DFT results

Mg₂Cd₂ZnTe₅ in R3m
functional: r2SCAN meta-GGA
remark: without LO-TO splitting
ω_max(Γ): 279 cm^-1